DFT results

Q: What does HISS give for VAu7 (Fm-3m, No. 225) (remark: without LO-TO splitting)?
A: The highest phonon wavenumber at q = 0 (without LO–TO splitting) is 173 1/cm.